DFT results

1. ScSiSe₃, silicon-site germanium (Ge_Si) in a sheet, 1 in 8: r2SCAN substitution energy 0.53 eV